We ran MACE-MPA-0+D3(BJ) (machine-learned potential) on the point defect $\mathrm{Co_{Ni}}$ in Bi$_2$NiPdY$_2$ (R3m) (1 in every 4 substituted) and found that its substitution energy is 0.73 eV. We ran DFT (PBE) on a (001) film of Au (about 12 Å thick, with Ta for the outermost Au) and found that its mean distance to the nearest neighbour is 2.795 Å, its height between the outermost atoms is 9.501 Å and its distance from a replaced site to the nearest atom of the rest of the film is 2.727 Å. We ran PBE+D3(BJ) on PtSSe (C2/m) and found that its density of states within about 0.4 eV of the Fermi level is 0.191 states/eV per atom. We ran r2SCAN meta-GGA on the point defect $\mathrm{Ge_{Ga}}$ (site 2 of 3) in Ga$_8$CuY$_2$ (Cmmm) (1 in every 24 substituted) and found that its substitution energy is 0.22 eV. When the point defect $\mathrm{Lu_{Au}}^{0}$ in InAu$_2$Lu (Fm-3m) (supercell size: 32 atoms) is calculated with rSCAN, the density of states within about 0.4 eV of the Fermi level is 0.355 states/eV per atom. When Bi2Te3 (R-3m) is measured, the formation enthalpy is -77.4 kJ/mol (298 K). When dibismuth tritelluride (R-3m) is calculated with PBE+D3(BJ), the energy of formation is -0.23 eV/atom. When the point defect $\mathrm{Vac_{Ti}}^{0}$ (site 2 of 2) in NbTi$_2$Hf$_2$N$_5$ (Cm) (30 atoms per supercell, pure elements as reference) is calculated with PET-MAD-S 1.6 (machine-learned potential), the defect formation energy is 2.28 eV. We ran HSE06 hybrid DFT on the point defect $\mathrm{P_{C}}$ in a sheet of carbon (1 in every 32 substituted) and found that its calculated gap between filled and empty levels is 1.079 eV and its net spin moment of the cell is 1 μB. We ran PET-MAD-S 1.6 (machine-learned potential) on Au4ZnCd3 (R-3m) (remark: doubtful: it relaxed to a cell whose proportions differ from the given one's by over 8%) and found that its elastic constant C11 is 73.44 GPa, its elastic constant C12 is 76.99 GPa, its elastic constant C13 is 93.66 GPa, its elastic constant C33 is 159.5 GPa, its elastic constant C44 is 28.06 GPa and its highest zone-centre vibration of the computed cell is 168.8 cm⁻¹. We ran r²SCAN+D3(BJ) on Al$_7$P$_4$As$_3$ (R3m) (remark: doubtful: it includes the strain energy of another functional's geometry) and found that its energy of formation is -0.66 eV/atom. When Na3TaS4 (P-43m) is calculated with HSE06 hybrid DFT, the calculated widest gap near the Fermi level is 4.280 eV and the calculated gap between filled and empty levels is 4.280 eV. We ran DFT (PBEsol) on the point defect $\mathrm{Pb_{Bi}}$ in a sheet of bismuth(III) oxybromide (1 in every 8 substituted) (remark: doubtful) and found that its ionization energy is 6.79 eV.